{"compound": "Mg4 O5 V1", "space_group": "I4/m", "system": "(001) slab, 6.4 Å slab", "method": "r²SCAN", "remark": "not the ground state", "EA [eV]": 1.53}